crystal & case & method & remark & result \\
\hline
Si(110), with one H on each top Si atom & etch step (*Si)(*SiH)2Si(OCH3) + HCl(g) → (*Si)(*SiH)SiCl(OCH3) + *SiH2 (HCl breaking the Si-Si chain bond), 1.25 nm² cell & HSE06-D3(BJ)//r2SCAN+rVV10 with a CCSD(T) cluster correction & r2SCAN+rVV10 missed its lab check on barriers & activation barrier (from the adsorbed state) 1.84 eV; transition-state energy (relative to the separated reactants) 1.65 eV; reverse barrier 1.37 eV; overall barrier (largest rise from any state to a later one) 1.84 eV \\
Ir(111) (clean surface) & C atom (in C5H7O2; bonded to 3 H and C; one of 2 alike) of the adsorbed product of the step Cu(acac)2 → Cu(acac)* + acac*, at a coverage of 0.98/nm² & PBEsol ΔSCF on r2SCAN+rVV10 geometries & its lab check passed, but had no case like this; the product may have lower forms & core-level C 1s binding energy (from the Fermi level, calibrated to one measured line) 284.73 eV \\